Computed values

r2SCAN+rVV10 gives KInAl2Se4 (#97) a net moment of 0.00 μB/atom.